Crystal; Space group; Functional; Formation enthalpy [eV atom⁻¹]
KCO2F; Cm; DFT-HSE06; -1.90